- Tl2Ag2SeS (P21/m), 2 + 2 superlattice: DFT (PBEsol) optical transition energy (median) 2.325 eV
- TaNbN2 (Pmm2), 1 + 1 superlattice: SevenNet-0 (machine-learned potential) incompressibility 287 GPa
- AuO (C2/m): rev-vdW-DF2 E_onset (α = 10 μm⁻¹) 0.566 eV, optical reflectance for 589 nm light 36.88 %, refractive index at 589 nm 2.552, optical constant k at λ = 589 nm 1.886, refractive index at 193 nm 1.813, optical constant k at λ = 193 nm 1.400
- ZrTiCo4 (F-43m): DFT (PBEsol) average volume per atom 12 Å^3/atom
- MnCr (P4/nmm), 4 + 4 superlattice: BEEF-vdW average volume per atom 11 Å^3/atom
- GaVO4 (I-4): HSE06+BSE optical transition energy (median) 6.654 eV
- Sc6In2CN (P4/mmm), 2 + 2 superlattice: mBEEF (remark: doubtful: it includes the strain energy of another functional's geometry) heat of formation -1.0 eV/atom
- MnCo2Al2Ga2 (P4mm), 1 + 1 superlattice: DFT (LDA) magnetic moment per atom 0.2 Bohr magnetons per atom
- HfZrCdC (C2/m), 2 + 2 superlattice: DFT (r2SCAN) ρ 9.401 g cm⁻³, mean nearest-neighbour distance 2.393 Å, cell parameter a 18.23 Å, unit-cell edge length b 3.293 Å, lattice constant c 9.277 Å, β (conventional cell) 90.01 °
- TaPd5 (C2/m): hybrid DFT (HSE06) average volume per atom 15 Å^3/atom
- TaTiNbMo3 (P2/m), 1 + 1 superlattice: WC calculated electronic band gap 0.0 eV
- YPt2B2C (I4/mmm): r²SCAN+rVV10 heat of formation -0.7 eV/atom
- Hf2FeIr (Fm-3m): RPA@PBEsol (remark: doubtful: it includes the strain energy of another functional's geometry) heat of formation -0.6 eV/atom
- ScInAl2Sb4 (P3m1), 1 + 1 superlattice: DFT (r2SCAN) DOS within ~0.4 eV of E_F 0.281 states/eV per atom
- HoCsS2 (R-3m): MVS (remark: not the ground state) maximum spin magnetic moment on a single atom 3.923 μB
- Sb2SSe2, sheet, two layers, turned 180°, Se over S: PET-OMAD-S+D3(BJ) (machine-learned potential) bilayer E_bind per unit area 0.610 J/m^2